Computed values

CsRbSSb2Te3 [P1] | LDA (remark: doubtful: it includes the strain energy of another functional's geometry) | energy of mixing from Rb2Sb2STe3 and Cs2Sb2STe3 in the P1 structure -1.301 meV/atom